With r2SCAN meta-GGA, we obtain for an O atom (bonded to 1 In, 2 Ga and 1 Zn; 3.48 Å from the defect) at interstitial H (charge +1; as a hydroxyl; nearest metals Zn at 2.5 Å, In at 2.6 Å, Ga at 3.0 Å, In at 3.0 Å and In at 3.2 Å) in a-InGaZnO$_{4}$ (remark: such values missed their lab check; a learned potential made the glass; includes a lasting rearrangement of the glass) a ¹⁷O quadrupolar coupling constant C_Q of 2.89 MHz and a quadrupolar asymmetry of 0.87.